Simulation summary

BeZn2SeTe2 [#156] by r²SCAN => hole mass (harmonic mean over directions) 0.279 m_e